Computed values

| Compound | Symmetry | System | Functional | Remark | Result |
|---|---|---|---|---|---|
| Mg7Tl5 | Cmmm | (312) surface | r²SCAN+rVV10 | - | surface formation energy 0.57 J m⁻² |
| wolframite-type ScNbO4 | P2/c | interstitial O | r²SCAN | - | single-atom oxygen binding energy in the host -1.62 eV; partial atomic volume of a single added O atom 3.6 Å^3; change in total magnetization of the cell upon insertion of one O atom 0.00 μB |
| Cu16Fe8IrSi7Se32 | C2 | - | r²SCAN | - | formation energy -0.34 eV atom⁻¹ |
| B4CaNb | P6/mmm | - | GGA-PBEsol | - | modulus of rigidity (G) 190 GPa; modulus of elasticity 431 GPa |
| Al2GeTe | I-42d | (110) surface | r²SCAN | on (110), nearest to Al and Ge | r2SCAN activation energy for H2 dissociation from the gas phase 0.664 eV; E_TS for H2 dissociation in r2SCAN 0.66 eV |
| Si4V3Zr2 (101) surface | Pnma | - | r²SCAN | - | vacuum work function 3.83 eV |
| AlO3Sb | R3m | - | DFT-LDA | - | compression modulus 127 GPa |
| Ni4Ti3 | R-3 | - | r²SCAN | - | net magnetic moment μ 0.00 Bohr magnetons per atom |
| MgZrO3 | R3c | carriers: electrons | HSE06 with spin-orbit coupling where it matters, over all directions | - | effective mass of electrons 1.99 m₀ |
| Ag2LiPS4 | I-42m | - | r²SCAN | - | net magnetic moment μ 0.00 Bohr magnetons per atom |
| Cu2PdTi2 | P4/nmm | - | r²SCAN | - | formation energy -0.32 eV atom⁻¹ |
| ZrWO4 | P-1 | - | r²SCAN+rVV10 | - | modulus of rigidity (G) 93 GPa; modulus of elasticity 243 GPa |
| CaCdPt | Pnma | - | r²SCAN | - | formation energy -0.79 eV atom⁻¹ |
| Ga3Sb(NO2)4(NO3)16 | I-4 | - | HSE06+D3 | - | volume 13.4 Å³/atom |
| Ag2Al8GaLuS16 | I-4m2 | - | HSE | - | calculated band gap 2.81 eV |
| As2Cu2Sr (105) surface | I4/mmm | - | r²SCAN+rVV10 | - | surface formation energy 0.74 J m⁻² |